Calculations on MoOF4 adsorbed on a full inhibitor layer of acetylacetone (enol) (bound by Hacac + NH2* → C5H7O2* + NH3; 3.4 per nm²) on a-Si3N4 with 4.3 NH2/nm² and 4.3 NH/nm² (10 Pa gas pressure, 1.16 nm² cell) with transition-state theory on r²SCAN+rVV10 (remark: not checked against measurements; one patch of a glass that a learned potential made; the slab has a lower form; with estimated vibrations) yield a log10 of the equilibrium fractional coverage by the intact molecule, ignoring reactions (400 °C) of -2.7.